Crystal, Space group, Case, Functional, Upper band-edge frequency ν_max of the spin-wave spectrum at 300 K [THz], Upper band-edge frequency ν_max of the spin-wave spectrum at 0 K [THz], Néel temperature by the dynamics' Monte Carlo [K]
RbPdF3, Pm-3m, kelvin: 300, UppASD, 66.4, 69.8, 1618